First-principles data

* ZrCu5Al7 in C2, neutral Cu-on-Al antisite (next to 6 Al and 4 Cu), 26-atom cell, from the pure elements: GGA-PBEsol formation energy -0.51 eV
* MnHf2B2 in P4/mbm, no. 127: HSE calculated band gap 0.00 eV
* Bi2Te2S in P-1, no. 2, neutral tellurium antisite on the bismuth site (TeBi) (6-fold site), supercell size: 30 atoms: WC (remark: doubtful) net spin moment of the cell 0.006 μB, largest spin moment on one atom 0.001 μB
* iron carbodiimide (FeCN2) in P63/mmc, no. 194, (11-20) surface plane, 4.6 Å thick layer: PET-OMat-S (machine-learned potential) (remark: not the ground state) surface energy 0.35 J/m2
* TaLaBa2O6 in R-3, no. 148, iridium at the tantalum position (IrTa), site fraction 1/4: r²SCAN substitution energy 8.51 eV
* potassium tetrachloroferrate(III) (KFeCl4) in P21/c, no. 14, (001) surface plane, 14.6 Å thick layer: HSE electron affinity 4.94 eV
* Ta4WC2N3 in P3m1, Nb substituting for Ta (site 2 of 4), 1 in 16: HSE03 density of states within about 0.4 eV of the Fermi level 0.241 states/eV per atom
* ordered GaTe0.5Se0.5 in P63mc, no. 186, 2D sheet, 3L: r2SCAN+D3(BJ) cleavage energy 0.27 J/m2
* magnesium germanium phosphide (MgGeP2) in I-42d, no. 122, tellurium at the phosphorus position (TeP), site fraction 1/16: HSE (remark: doubtful: it includes the strain energy of another functional's geometry) substitution energy 1.20 eV
* (10-11) Zn2CaP2 surface in P-3m1, no. 164, 9.2 Å thick layer: r²SCAN electron affinity 3.77 eV
* (11-20) CuNiMo surface in P-6m2, no. 187, 6.1 Å thick layer: EAM (force field) surface energy 1.64 J/m2
* Pd2Au2AgCu2 in C2/m, (001) surface, 17.7 Å film: LDA (remark: doubtful: it includes the strain energy of another functional's geometry) surface energy 1.81 J/m2
* 3R-indium monoselenide, 2D sheet, 2L: LDA calculated smallest direct gap 0.942 eV; vs experiment: bulk InSe (rhombohedral, R3m): smallest direct gap 1.35 eV
* (110) Rh5Fe4Mg surface in P4/mmm, no. 123, 4.2 Å thick layer: LDA work function 4.72 eV
* Al3Cu3Ir2 in P3m1, no. 156: HSEsol density of states within about 0.4 eV of the Fermi level 0.285 states/eV per atom
* Ba2AgO4 in I4/mmm: GGA-PBEsol formation energy -1.67 eV/atom
* BiSbAs2Se2 in C2/m: GAM (remark: doubtful: it includes the strain energy of another functional's geometry) energy of mixing from BiAsSe and SbAsSe in the C2/m structure -1.680 meV/atom
* ordered Mg0.5Cd0.25Zn0.25Te in Pmm2, no. 25, neutral zinc antisite on the tellurium site (ZnTe) (next to 2 Cd and 2 Mg), 32 atoms per supercell, pure elements as reference: PET-OMAD-S (machine-learned potential) formation energy 3.35 eV
* GePTe3 in P21/m, no. 11: MS-B86bl density of states within about 0.4 eV of the Fermi level 0.451 states/eV per atom
* Hg2Zn3CdS2Se4 in P1: HSE mean distance from Cd to its 4 nearest neighbours 2.593 Å
* Nd2CN2O2 in P-3m1, no. 164: HSE12 calculated band gap 5.29 eV
* Ag2PdCr in P4/mmm, no. 123: GGA-PBEsol bulk modulus 137 GPa
* ZnAuHf4C2 in P-6m2, no. 187, neutral zinc monovacancy (VZn), supercell size: 32 atoms: GGA-PBEsol density of states within about 0.4 eV of the Fermi level 0.611 states/eV per atom
* In4AgCuAu in P1, no. 1: r2SCAN+D3(BJ)-ATM density of states within about 0.4 eV of the Fermi level 0.360 states/eV per atom